Fe2AlVO6 (space group R3) was studied in DFT (HSE06), where its HSE06 starting-point band gap for G0W0 equals 2.33 eV.
Within r2SCAN+rVV10, GeTeSe (space group I41/a) is found to have a formation energy of -0.1 eV per atom.